Crystal  Space group  Case  Method  Remark  Result
CaGa2  P6/mmm  initial space group P6/mmm  DFT (r2SCAN)  -  DOS at E_F 0.385 states/eV per atom; ⟨v_F⟩ 7.814 10⁵ m/s
MnFeBr4  -  sheet, uniaxially strained in-plane by +4%, normal to a shortest lattice vector, remaining dimensions unchanged  DFT-PBE  -  DOS at E_F 0.787 states/eV per atom; spin polarisation in the vicinity of the Fermi level -100 %; maximum spin magnetic moment on a single atom 4.438 μ_B
WC-type NbN  -  -  AM05  -  DOS at E_F 0.115 states/eV per atom
CdAuSb  P4/nmm  -  WC  -  DOS at E_F 0.317 states/eV per atom
6R-CaSi2  -  -  DFT-PBE  -  DOS at E_F 0.161 states/eV per atom
hcp Pt  P63/mmc  -  WC  doubtful  DOS at E_F 1.651 states/eV per atom
Ti6BSi2  P-62m  +3% shear strain between [1-100] and [0001]  PW91  -  DOS at E_F 0.614 states/eV per atom
Ge2InGaTe5  P3m1  -  DFT (r2SCAN)  -  DOS at E_F 0.354 states/eV per atom
MoP  P63/mmc  -  DFT-PBE  doubtful  DOS at E_F 0.470 states/eV per atom
ZrPbS  P4/nmm  at a pressure of 1.5 GPa  optB88-vdW  doubtful  DOS at E_F 0.366 states/eV per atom
HfWAl  P-6m2  lattice fixed to that of TiWAl  DFT (r2SCAN)  -  DOS at E_F 0.350 states/eV per atom; ⟨v_F⟩ 7.206 10⁵ m/s
GaP  I4mm  at a pressure of 1.5 GPa  r²SCAN+SOC  -  DOS at E_F 0.365 states/eV per atom; ⟨v_F⟩ 8.257 10⁵ m/s